DFT results

Task: estimate the HSE06+BSE result for Ba2ZnO3 [P-3m1].
Answer: index of refraction n at a wavelength of 589 nm accounting for electron-hole attraction 2.334

Task: estimate the HSE06+BSE result for MgAl2GeO6 [R3] (on the lattice of MgAl2SnO6).
Answer: index of refraction n at a wavelength of 589 nm accounting for electron-hole attraction 1.923